Calculated properties

compound & symmetry & method & result \\
\hline
intermetallic La$_5$Mg$_2$Ru$_3$ & I2$_1$3 & DFT-r2SCAN & modulus of the ruthenium nuclear quadrupole coupling e²Qq/h 157 MHz; highest nuclear quadrupole resonance frequency of ruthenium 45.1 MHz \\
GaSbF6 & C2/m & DFT-r2SCAN & effective hole mass parallel to b 0.98 mₑ; hole effective mass along the c axis 1.4 mₑ; m$_h$* normal to the bc plane 19 mₑ \\